Calculated properties

crystal, space group, method, calculated onset above band gap [eV], onset of direct absorption at 10 per μm [eV], direct absorption at 589 nm [per μm], efficiency of an ideal solar cell 0.5 μm thick by direct absorption [%]
Rb4Au2O, I4/mmm, r2SCAN shifted to the HSE06 gap, 0.10, 2.57, 4.9, 28.2
SrBiGaS4, P2_1/m, r2SCAN+rVV10 shifted to the HSE06 gap, 0.20, 2.93, 0.00, 9.3
ordered Ge0.4375Si0.5625, P1, r2SCAN shifted to the HSE06 gap, 1.18, 2.74, 0.30, 7.9
K2BaCd2Te4, C2/m, r2SCAN+rVV10 shifted to the HSE06 gap, 0.25, 3.06, 0.53, 17.2
Cs2CuVS4, Fddd, r2SCAN+rVV10 shifted to the HSE06 gap, 0.37, 2.80, 0.00, 7.9
BaS2, Immm, r2SCAN+rVV10 shifted to the HSE06 gap, 0.51, 5.11, 0.00, 8.3
Ba4BiSbO, I4mm, r2SCAN+rVV10 shifted to the HSE06 gap, 0.03, 2.03, 12, 31.8
KNaAuBi, P21/m, r2SCAN+rVV10 shifted to the HSE06 gap, 0.30, 1.44, 54, 22.6